Simulation summary

H/Si(001)-(2×1) surface, reaction Ga(CH3)3(g) + H* → Ga(CH3)2* + CH4(g) (exchange with a surface group; the two bonds swap partners) at a surface Ge atom next to Si, 2.36 nm² surface cell; rev-vdW-DF2//r²SCAN+rVV10 (remark: not checked against measurements); activation barrier (from the adsorbed state): 0.80 eV; transition-state energy (relative to the separated reactants): 0.37 eV; reverse barrier (from the adsorbed products): 1.66 eV; overall barrier (largest rise from any state to a later one, desorption included): 0.80 eV
antipolar o-HfO2 (100) film (Pbca, freestanding, 6 cation layers thick), Miller indices refer to a 10.0 × 5.2 × 5.0 Å cell, 1 O per 26 Å² cell on each surface replaced by 2 Cl each; r²SCAN on r²SCAN+rVV10 geometries (remark: not checked against measurements; the bare film is only metastable); energy change from the bare film (per O replaced by 2 Cl, taking up HCl and giving off H2O, negative if favorable): -1.371 eV
N2 adsorbed on fluorinated bixbyite In2O3(111), with 3.4 bridging F per nm², coverage 0.56 per nm², intact; RPBE-D3//r²SCAN+rVV10 (remark: not checked against measurements); adsorption energy (negative if bound): -0.15 eV
O_i point defect near the interface of a-Al2O3 on a-In3GaZn2O8, 5.6 Å from interface 1 on the a-Al2O3 side, q = 0: 1 Al + 1 O neighbours, q = -2: 3 Al neighbours, EF = E_VBM(a-In3GaZn2O8), O2 molecule as reference; HSE06 hybrid DFT (remark: one site in one model; not checked against measurements); formation energy (charge 0): 1.06 eV; formation energy (charge -2): 5.16 eV
4H-carborundum, vanadium substitutional on Si next to a Sc substitutional on Si, kk configuration on Si sites, total magnetic moment 1 μ_B for q = +1 and 0 μ_B for q = 0, metastable configuration for q = 0; DD-r²SCAN (remark: such values missed their lab check); vertical emission energy if radiative (electron capture at charge +1): 2.77 eV; vertical photoionization energy (hole release from charge +1): 0.73 eV
H-terminated Si(110) (one H per surface Si atom), etch step (*Si)(*SiH)2Si• + CH3Cl(g) → (*Si)(*SiH)2SiCl + CH3(g) (the dangling bond taking Cl from CH3Cl), 1.25 nm² supercell; HSE06-D3(BJ)//r²SCAN+rVV10 with a CCSD(T) cluster correction (remark: this method missed its lab check on barriers; semilocal DFT tends to lower or remove radicals' barriers); activation barrier (from the adsorbed state): 0.54 eV; transition-state energy (relative to the separated reactants): 0.32 eV; reverse barrier (from the adsorbed products): 0.98 eV; overall barrier (largest rise from any state to a later one, desorption included): 0.54 eV
thermal ALD of Pt on Pt(111) using Pt(CH3)2(CO)2 and CH3CH(CH3)OH, doses: 10 Pa for 2 s then 100 Pa for 10 s, with 5 s purges; a mean-field microkinetic model on rev-vdW-DF2 (worse than guessing on published processes) (remark: this model missed its lab check; the model has no sink for the precursor's carbon, so any that stays limits growth; no growth of Pt, with solid C favoured; that may be false, as this functional puts deposition too far uphill); net Pt growth per cycle (100 °C): 0.070 atoms/nm²
In/Mo co-substituted rutile TiO2 (2 In and 1 Mo per 16 f.u., each replacing one Ti), lowest in energy of the configurations sampled, zero-stress P1 structure, undistorted rutile axes a ≤ b, monodomain at 0 K with strain held fixed; r²SCAN+rVV10 with PBEsol's Born charges and ε∞ (remark: this method missed its lab check; the rutile cell can't hold a distortion that may lower it; undoped rutile TiO2 comes out much too soft); permittivity between fields of ±1 MV/cm (along c): 170; polarization induced by 1 MV/cm (along c, in the stiffer sense): 14.48 μC/cm²; energy density stored at 1 MV/cm (along c, in the stiffer sense): 6.98 J/cm³; polarization induced by 1 MV/cm (along c, in the softer sense): 15.43 μC/cm²; energy density stored at 1 MV/cm (along c, in the softer sense): 7.53 J/cm³